First-principles data

| formula | symmetry | method | result |
|---|---|---|---|
| V2CoB2 | P4/mbm | r2SCAN | interband ε_2 at 0.5 eV 45; interband ε_2 at 0.75 eV 36; interband ε_2 at 1 eV 30; interband ε_2 at 1.25 eV 32; interband ε_2 at 1.5 eV 32; interband ε_2 at 2 eV 25 |
| Ru6Ga5Sb | Immm | r2SCAN | interband ε_2 at 0.5 eV 29; interband ε_2 at 0.75 eV 8.7; interband ε_2 at 1 eV 4.6; interband ε_2 at 1.25 eV 2.9; interband ε_2 at 1.5 eV 3.1; interband ε_2 at 2 eV 8.5 |
| HfFeSi2 | Pnma | r2SCAN | interband ε_2 at 3 eV 18; interband ε_2 at 5 eV 15 |
| CaY2Ag2Al7 | R-3m | r2SCAN | interband ε_2 at 3 eV 16; interband ε_2 at 5 eV 5.6 |
| Y2Si3 | Cmcm | r2SCAN | interband ε_2 at 3 eV 12; interband ε_2 at 5 eV 10 |
| BaAu2Ga5 | C2/m | r2SCAN | interband ε_2 at 0.5 eV 62; interband ε_2 at 0.75 eV 59; interband ε_2 at 1 eV 49; interband ε_2 at 1.25 eV 39; interband ε_2 at 1.5 eV 33; interband ε_2 at 2 eV 28 |
| Sc4GaSiC2 | P-6m2 | r2SCAN | interband ε_2 at 3 eV 7.2; interband ε_2 at 5 eV 8.3 |
| Ti3SnC2 MAX phase | P6_3/mmc | r2SCAN | interband ε_2 at 3 eV 16; interband ε_2 at 5 eV 9.7 |
| Ca3Pd4Al7 | C2/m | r2SCAN | interband ε_2 at 3 eV 7.5; interband ε_2 at 5 eV 5.5 |
| MgRu3Si2 | P4/mmm | r2SCAN | interband ε_2 at 0.5 eV 23; interband ε_2 at 0.75 eV 23; interband ε_2 at 1 eV 11; interband ε_2 at 1.25 eV 11; interband ε_2 at 1.5 eV 8.3; interband ε_2 at 2 eV 7.9 |
| Ta3VMo8 | Immm | r2SCAN | interband ε_2 at 3 eV 22; interband ε_2 at 5 eV 20 |
| barringerite (Fe2P) | - | r2SCAN | interband ε_2 at 0.5 eV 30; interband ε_2 at 0.75 eV 31; interband ε_2 at 1 eV 34; interband ε_2 at 1.25 eV 39; interband ε_2 at 1.5 eV 42; interband ε_2 at 2 eV 25 |